bare C-type (bixbyite) Y$_2$O$_3$(111), etch step Br2(g) → Br (on 1 O) + Br (on 3 Y) (Br2 breaking its Br-Br bond), 1.94 nm² cell | r²SCAN+rVV10 (remark: not checked against measurements; no saddle was found) | E$_a$ from the start of the path 0.00 eV
Zn_6 cluster on α-cristobalite SiO$_2$(101) functionalized with F at 4.9 per nm², unreacted with the surface | r²SCAN+rVV10 (remark: this method missed its lab check; a larger cell may hold a lower, longer shape; the flat form isn't level) | total energy difference, heaped or upright configuration minus flat-lying configuration -0.38 eV
the reaction CoCp(CO)2* → Co(CO)2* + (Cp)* on Si-terminated CoSi2(111) precovered with 8.1 Cl per nm², 1.49 nm² cell | RPBE//rev-vdW-DF2 (remark: the surface itself rearranges; a lower path may have been missed; only an estimate, as no saddle converged; DFT didn't follow the whole path; the reactant is unbound in this method, so this means little) | intrinsic activation energy of the surface step, from the adsorbed reactant 2.47 eV
elementary step Ti(CH$_3$)Cl$_3$* → Ti(CH$_2$)Cl$_3$* + H* on C54-phase TiSi$_2$(111) (Si termination) with H pre-adsorbed at 17.6 per nm², 1.36 nm² cell | optB88-vdW//rev-vdW-DF2 (remark: the same calculation in rev-vdW-DF2 missed its lab check on clean surfaces' barriers; the surface itself rearranges; the layer rearranges into a higher form than its reference, and a lower one may exist; it may split as it lands; the layer has a lower arrangement that the search missed; the search may have missed a lower arrangement of the layer; may include a further rebuilding of the surface) | intrinsic activation energy of the surface step, from the adsorbed reactant 1.55 eV